Computed values

orthorhombic K2Li2SeS [Imma, No. 74] by LDA → formation energy from the elements -1.3 eV/atom
orthorhombic ZrTiSi [Fmmm, No. 69] by HSE06 → formation energy from the elements -0.8 eV/atom
monoclinic Lu2BiSbO8 [C2, No. 5] by SevenNet-0 (machine-learned potential) → formation energy from the elements -2.2 eV/atom
AgCd2GaSe4 [I-42m] by HSE06 → formation energy from the elements -0.7 eV/atom
RbTlGeCl5Br [Imm2] by LAK (remark: doubtful: it includes the strain energy of another functional's geometry) → formation energy from the elements -1.4 eV/atom
tetragonal Ga3BP4 [P-4m2, No. 115] by MACE-MPA-0 (machine-learned potential) → formation energy from the elements -0.3 eV/atom
monoclinic InCdBiBr2Cl4 [C2, No. 5] by r2SCAN+SOC → formation energy from the elements -1.1 eV/atom
orthorhombic ZrGeSiN4 [Imma, No. 74] by vdW-DF-cx (remark: doubtful: it includes the strain energy of another functional's geometry) → formation energy from the elements -0.7 eV/atom
monoclinic Hf2SnS4TeSe [Cm, No. 8] by r2SCAN-L (remark: doubtful: it includes the strain energy of another functional's geometry) → formation energy from the elements -1.2 eV/atom
tetragonal TiMoSb [I4mm, No. 107] by PBEsol → formation energy from the elements -0.2 eV/atom
tetragonal YNbO4 [I41/a] by LDA (remark: doubtful: it includes the strain energy of another functional's geometry) → formation energy from the elements -3.6 eV/atom
Sc2MoGa5 [I4mm] by PET-OMat-S (machine-learned potential) → formation energy from the elements -0.4 eV/atom